1. V2Re2S3Te5 (space group P3m1): r2SCAN+rVV10 (remark: doubtful) volume 22.6 Å³ per atom